Computed values

Task: estimate the DFT (PBE) result for trigonal ordered HfTe1.5Se0.5 in P3m1, #156.
Answer: density of states within about 0.4 eV of the Fermi level 0.243 states/eV per atom

Task: estimate the revPBE+D3(BJ) result for rock-salt GaN in Fm-3m.
Answer: theoretical smallest direct gap 2.712 eV
In the lab, GaN (hexagonal, P63mc) shows a band gap of 3.4 eV.

Task: estimate the DFT (PBEsol) result for cubic ordered Ba0.5Sr0.5TiO3 in Fm-3m, #225.
Answer: highest zone-centre vibration of the computed cell 787.0 cm⁻¹

Q: What does DFT-LDA give for Sc3In2N5 in R-3m?
A: The energy of formation is -1.34 eV/atom.

Task: estimate the PBE+D3(BJ) result for a sheet of monoclinic ordered BiSbSe0.5Te2.5 in Pm, #6 (2L) (remark: doubtful).
Answer: ionization energy 4.72 eV

Task: estimate the DFT-LDA result for trigonal ordered Sn0.25Si0.25Ge0.5(11-20) surface in P3m1, #156 (8.2 Å thick hydrogen-passivated film).
Answer: ionization energy 4.83 eV

Task: estimate the hybrid DFT (HSE06) result for orthorhombic ordered Sn0.25Si0.75O2 in Immm, #71.
Answer: theoretical widest gap near the Fermi level 5.714 eV and theoretical gap between filled and empty levels 5.714 eV

Task: estimate the DFT (PBE) result for the neutral N vacancy in rhombohedral ordered Sc0.5Ga0.5N in R-3m, #166 (biaxially strained by +1% in the (0001) plane ({111} in cubic notation), cell of 28 atoms).
Answer: mean outward shift of the defect site's first shell of neighbours 0.052 Å and largest shift of a host atom 0.066 Å

Task: estimate the PET-OMAD-S+D3(BJ) (machine-learned potential) result for zinc-blende ZnO(1 1 0) surface (8.2 Å thick film).
Answer: surface energy 1.38 J/m2

Task: estimate the GFN1-xTB (tight binding) result for tetragonal Co2NiRuSi8 in P4/mmm, #123 (remark: doubtful: it relaxed to a cell whose proportions differ from the given one's by over 8%).
Answer: shear modulus (Hill average) 27.27 GPa, Young's modulus (Hill average) 76.51 GPa, highest zone-centre vibration of the computed cell 409.1 cm⁻¹, energy of mixing from Ni3RuSi8 and Co3RuSi8 in the Pm-3m structure -14.43 meV/atom, Poisson's ratio (Hill average) 0.403 and longitudinal speed of sound in a polycrystal 5.961 km/s

Q: What does PET-MAD-S 1.6 (machine-learned potential) give for orthorhombic AuCuSn8 in C222, #21 (remark: without LO-TO splitting)?
A: The top optical phonon is 152 cm-1.

Q: What does DFT (PBE) give for neutral antisite Ge on the Zn sublattice (site 1 of 2) in rhombohedral ordered ZnSn0.5Ge0.5O3 in R3, #146 (simulation box of 40 atoms)?
A: The theoretical widest gap near the Fermi level is 0.700 eV and the theoretical gap between filled and empty levels is 0.542 eV.